Calculated properties

Lu-doped zinc-blende Al0.83Sc0.17N (16.7% of cations replaced), stress-free, one quasi-random Al32Sc8Lu8N48 cell by HSE06 on r²SCAN+rVV10 geometries (remark: not checked against measurements) → highest filled level relative to the wurtzite phase's (aligned at the anions) -0.03 eV, lowest empty level relative to the wurtzite phase's (aligned at the anions) -0.66 eV
layered hexagonal phase of Al0.75Sc0.25N with an yttrium cation fraction of 4.17%, constrained to stay flat, stress-free, one quasi-random Al34Sc12Y2N48 cell by HSE06 on r²SCAN+rVV10 geometries (remark: not checked against measurements) → highest filled level relative to the wurtzite phase's (aligned at the anions) 1.31 eV, lowest empty level relative to the wurtzite phase's (aligned at the anions) -0.42 eV
layered hexagonal (held flat) ZnO with Be on 4.17% of the cation sites, stress-free, one quasi-random Zn46Be2O48 cell by HSE06 on r²SCAN+rVV10 geometries (remark: not checked against measurements) → highest filled level relative to the wurtzite phase's (aligned at the anions) -0.14 eV, lowest empty level relative to the wurtzite phase's (aligned at the anions) 0.03 eV
Zn+Ta co-substituted GaN in the zinc blende structure (cation site fractions: Zn 33.3%, Ta 16.7%), stress-free, one quasi-random Ga24Zn16Ta8N48 cell by HSE06 on r²SCAN+rVV10 geometries (remark: not checked against measurements) → highest filled level relative to the wurtzite phase's (aligned at the anions) -0.21 eV, lowest empty level relative to the wurtzite phase's (aligned at the anions) -0.53 eV
Yb-doped zinc-blende GaN (8.33% of cations replaced), stress-free, one quasi-random Ga44Yb4N48 cell by HSE06 on r²SCAN+rVV10 geometries (remark: not checked against measurements; 4f levels left out) → highest filled level relative to the wurtzite phase's (aligned at the anions) -0.02 eV, lowest empty level relative to the wurtzite phase's (aligned at the anions) -0.16 eV
layered hexagonal phase of AlN with an indium cation fraction of 8.33%, constrained to stay flat, stress-free, one quasi-random Al44In4N48 cell by HSE06 on r²SCAN+rVV10 geometries (remark: not checked against measurements) → highest filled level relative to the wurtzite phase's (aligned at the anions) 1.05 eV, lowest empty level relative to the wurtzite phase's (aligned at the anions) 0.32 eV
layered hexagonal phase of Al0.67Sc0.33N with a gadolinium cation fraction of 2.08%, constrained to stay flat, stress-free, one quasi-random Al31Sc16GdN48 cell by HSE06 on r²SCAN+rVV10 geometries (remark: not checked against measurements; 4f levels left out) → highest filled level relative to the wurtzite phase's (aligned at the anions) 1.29 eV, lowest empty level relative to the wurtzite phase's (aligned at the anions) -0.71 eV
rocksalt Al0.67Sc0.33N co-doped with 2.08% Mg on the cation sublattice and 2.08% O on the anion sublattice, stress-free, one quasi-random Al31Sc16MgN47O cell by HSE06 on r²SCAN+rVV10 geometries (remark: not checked against measurements) → highest filled level relative to the wurtzite phase's (aligned at the anions) 1.08 eV, lowest empty level relative to the wurtzite phase's (aligned at the anions) -0.95 eV
Zn/Nb co-doped rocksalt GaN with 25% Zn and 12.5% Nb on the cation sites, stress-free, one quasi-random Ga30Zn12Nb6N48 cell by HSE06 on r²SCAN+rVV10 geometries (remark: not checked against measurements) → highest filled level relative to the wurtzite phase's (aligned at the anions) -0.34 eV, lowest empty level relative to the wurtzite phase's (aligned at the anions) -0.08 eV
B3-type ZnO:Sc with cation-site occupancies of 4.17% Sc and 2.08% compensating vacancies, stress-free, one quasi-random Zn45Sc2O48 cell by HSE06 on r²SCAN+rVV10 geometries (remark: not checked against measurements) → highest filled level relative to the wurtzite phase's (aligned at the anions) -0.01 eV, lowest empty level relative to the wurtzite phase's (aligned at the anions) -0.12 eV
AlN with 18.8% cation-site Hf doping compensated by 6.25% cation-site vacancies in the layered-hexagonal (h-BN-type) phase, layers held planar, stress-free, one quasi-random Al36Hf9N48 cell by HSE06 on r²SCAN+rVV10 geometries (remark: not checked against measurements) → highest filled level relative to the wurtzite phase's (aligned at the anions) 0.32 eV, lowest empty level relative to the wurtzite phase's (aligned at the anions) -0.30 eV
Sc-doped zinc-blende GaN (50% of cations replaced), stress-free, one quasi-random Ga24Sc24N48 cell by HSE06 on r²SCAN+rVV10 geometries (remark: not checked against measurements) → highest filled level relative to the wurtzite phase's (aligned at the anions) -0.18 eV, lowest empty level relative to the wurtzite phase's (aligned at the anions) -0.25 eV
B1-phase AlN with Lu occupying 50% of cation sites, stress-free, one quasi-random Al24Lu24N48 cell by HSE06 on r²SCAN+rVV10 geometries (remark: not checked against measurements) → highest filled level relative to the wurtzite phase's (aligned at the anions) 1.00 eV, lowest empty level relative to the wurtzite phase's (aligned at the anions) -0.76 eV
Sc-doped zinc-blende GaN (33.3% of cations replaced), stress-free, one quasi-random Ga32Sc16N48 cell by HSE06 on r²SCAN+rVV10 geometries (remark: not checked against measurements) → highest filled level relative to the wurtzite phase's (aligned at the anions) -0.18 eV, lowest empty level relative to the wurtzite phase's (aligned at the anions) 0.00 eV
B1-phase AlN with Y occupying 4.17% of cation sites, stress-free, one quasi-random Al46Y2N48 cell by HSE06 on r²SCAN+rVV10 geometries (remark: not checked against measurements) → highest filled level relative to the wurtzite phase's (aligned at the anions) 0.90 eV, lowest empty level relative to the wurtzite phase's (aligned at the anions) 0.78 eV
rocksalt Al0.75Sc0.25N co-doped with 8.33% Zn on the cation sublattice and 8.33% O on the anion sublattice, stress-free, one quasi-random Al32Sc12Zn4N44O4 cell by HSE06 on r²SCAN+rVV10 geometries (remark: not checked against measurements) → highest filled level relative to the wurtzite phase's (aligned at the anions) 0.76 eV, lowest empty level relative to the wurtzite phase's (aligned at the anions) -0.47 eV